Calculated properties

Q: What does r2SCAN give for amorphous Al₀.₅Si₀.₃La₀.₂Ox (remark: a learned potential made the glass)?
A: The formation energy is -3.217 eV/atom.

Task: estimate the r2SCAN result for amorphous Si₀.₅₉Al₀.₄₁Ox (remark: a learned potential made the glass).
Answer: formation energy -2.962 eV/atom